an antiparallel bilayer of BN in Ab Ac stacking (bottom-up stacking notation, uppercase anions) was studied in rev-vdW-DF2 (remark: not checked against measurements; sensitive to the choice of valence shells), where its energy relative to Ab Ba stacking equals 23.02 meV per unit cell and its perpendicular distance between facing atomic planes of neighbouring layers equals 3.532 Å.